Within r²SCAN+U, CaNiTi(PO4)3 (space group R3c) is found to have a Ca 3d partial density of states at the Fermi level per eV per Ca atom of 0.003, a Ni 3d partial density of states at the Fermi level per eV per Ni atom of 0.27, a Ti 3d partial density of states at the Fermi level per eV per Ti atom of 0.003, a P 3p partial density of states at the Fermi level per eV per P atom of 0.003 and an O 2p partial density of states at the Fermi level per eV per O atom of 0.088.
Cr1 Ir2 V1 (space group P4/mmm) was studied in r2SCAN meta-GGA, where its V 3d partial density of states at the Fermi level per eV per V atom equals 1.02, its Cr 3d partial density of states at the Fermi level per eV per Cr atom equals 0.62 and its Ir 5d partial density of states at the Fermi level per eV per Ir atom equals 0.30.
Within r2SCAN meta-GGA, Al3 Nb1 Ti3 (space group P63/m) is found to have a Ti 3d partial density of states at the Fermi level per eV per Ti atom of 0.65, a Nb 4d partial density of states at the Fermi level per eV per Nb atom of 0.51 and an Al 3p partial density of states at the Fermi level per eV per Al atom of 0.12.
Within r2SCAN meta-GGA, As1 Sc3 (space group I-4) is found to have a Sc 3d partial density of states at the Fermi level per eV per Sc atom of 0.93, an As 4s partial density of states at the Fermi level per eV per As atom of 0.011 and an As 4p partial density of states at the Fermi level per eV per As atom of 0.076.